Computed values

We ran r2SCAN+rVV10 on Al(i) in tellurantimony (antimony telluride) and found that its distance between Al and its nearest neighbor Te in the +3 charge state is 2.56 Å and its distance between Al and its nearest neighbor Te in the +1 charge state is 2.63 Å.
When Al(Zn) in zinc telluride (ZnTe) is calculated with DFT-HSE06, the distance between Al and its nearest neighbor Te in the +1 charge state is 2.63 Å, the Al off-site displacement, q = +1 is 0.00 Å, the distance between Al and its nearest neighbor Te in the -1 charge state is 2.79 Å and the Al off-site displacement, q = -1 is 1.98 Å.